1. Nb5Ni, (010) film, about 13 Å thick ({110} on the underlying cubic axes): HSE electron work function 4.58 eV
2. Mn4AlC2As in P-6m2, (11-20) surface, 5.8 Å film: HSE (remark: doubtful) electron work function 4.34 eV
3. cubic NbMnCoGa (110) surface in #216, 4.2 Å thick film: PBEsol+SOC electron work function 4.38 eV
4. YPd6Zn5, film, in (010) orientation,, film thickness ca. 12 Å, Miller indices {110} in the underlying tetragonal lattice, Li substitution at the outermost Pd positions: GGA-PBEsol electron work function 3.73 eV
5. NbTi2SnS8 in C2, sheet, 2 layers: r2SCAN+D3(BJ) electron work function 5.76 eV
6. HfCoPt2 in I4/mmm, (100) surface, 5.8 Å film: GGA-PBEsol electron work function 4.60 eV
7. FeAl in Imma, (110) surface, 9.6 Å film: r²SCAN electron work function 4.34 eV
8. Zr2IrZn in P21/m, (010) surface, 6.5 Å film: GGA-PBEsol electron work function 3.99 eV
9. Cs2RuCl6 in Fm-3m, (110) surface, 14.3 Å film: GGA-PBEsol electron work function 5.66 eV
10. hexagonal Ti3Al (trititanium aluminide) in #194, (10-10)-oriented surface, 4.9 Å thick film: r²SCAN electron work function 3.65 eV
11. Sb6STe8, neutral Sb vacancy (site 3 of 3) in a sheet, 30-atom cell: GGA-PBEsol electron work function 5.19 eV
12. In2Te, film, in (100) orientation,, approximately 9 Å thick, with Ag on the outermost In sites: SOGGA electron work function 4.67 eV